DFT results

- Rb$_{2}$CrCl$_{4}$ (rubidium tetrachlorochromate(II)) (I4/mmm, #139): r2SCAN+U+rVV10 450 nm reflectance 6 %, 550 nm reflectance 4 %, 633 nm reflectance 3 %, 650 nm reflectance 3 %